[r2SCAN+rVV10 with HSE06 band edges] Ba2TiS4 (P21/m), Ta on Ti's site, in the growth that favours it most (remark: further charges may be stable): formation energy with Fermi level in mid gap = 0.19 eV
[r2SCAN+U] NixMg1−xWO4 (x = 0.375) (P2/c, no. 13), random-alloy phase: mean nearest neighbour distances (Ni–O) = 2.07 Å, mean nearest neighbour distances (Mg–O) = 2.09 Å
[DD-RSH-CAM] Cu2BaSe2 (Pnma, no. 62), Cu(Ba) center: transition level above valence band (0/-1) = 0.03 eV, transition level below conduction band (0/-1) = 2.08 eV, transition level above valence band (-1/-3) = 2.06 eV, transition level below conduction band (-1/-3) = 0.04 eV
[DFT (r2SCAN)] (111)-oriented spinel Ni3O4 surface, top layer half a layer of Ni, then Ni and 4 O: work function = 4.35 eV